Formula & System & Theory & Remark & Removal energy at the easiest site found, with any ligands taken from the surface [eV] \\
\hline
rearranged form of fluorinated α-Al2O3(1-102), with terminal F and bridging F, after replacing 4.9 O per nm² by 2 F each & removal of one surface atom as AlF3(g), surface area of 1.22 nm² per cell & r2SCAN+rVV10 & not checked against measurements; a rebuilt layer, which a real surface needn't reach; an upper bound & 3.74 \\
HF-adsorbed β-Si₃N₄(0001) (2.7 HF per nm², starting termination 6.0 F and 6.0 NH per nm²) & removal of one surface atom as NH3(g), surface area of 1.50 nm² per cell & HSE06//r2SCAN+rVV10 & not checked against measurements; a rebuilt layer, which a real surface needn't reach; an upper bound & 0.83 \\
F/Rh(100) with 13.9 F atoms nm⁻² adsorbed on the originally clean surface & removal of one surface atom as Rh(g), surface area of 1.15 nm² per cell & r2SCAN+rVV10 & not checked against measurements; an upper bound & 6.31 \\
anatase TiO₂(101), fluorinated (5.2 terminal + 5.2 bridging F nm⁻²), with 1.7 O nm⁻² each exchanged for 2 F & removal of one surface atom as TiF4(g), surface area of 1.16 nm² per cell & RPBE//r2SCAN+rVV10 & not checked against measurements; a rebuilt layer, which a real surface needn't reach; an upper bound & 0.03 \\